DFT results

Crystal, Space group, Case, Theory, Remark, Result
ScHO2, #36, "atomically thin sheet, 1 layer", DFT (LDA), -, computed smallest direct gap 4.104 eV
ordered Ge1.5Si1.5N4, #174, "point defect v_N× (next to 3 Si), 28-atom cell", DFT (PBE), doubtful, net spin moment of the cell 1 μB
MgGeN2, #160, "(11-20) surface plane, 8.0 Å film", DFT (r2SCAN), -, electron affinity 4.10 eV
GaBP2, #115, -, DFT (LDA), doubtful: it includes the strain energy of another functional's geometry, energy of mixing from GaP and BP in the F-43m structure 217.9 meV/atom